crystal & system & theory & remark & mean bond distance of the stretching bonds [Å] \\
\hline
OH-terminated α-cristobalite SiO2(101) with 4.9 single Si-OH groups per nm² & band of the C-N stretch of N bonded to C and Mo (mixed with the Mo-N stretch of N bonded to C and Mo; the higher in wavenumber of 2 such; one mode per cell) at the reacting site after the step O-H* + Mo(NtBu)2(NMe2)2 → O-Mo(NtBu)2(NMe2)* + HNMe2, in-plane cell area of 1.6 nm² & PBEsol & the product may have lower forms & 1.442 \\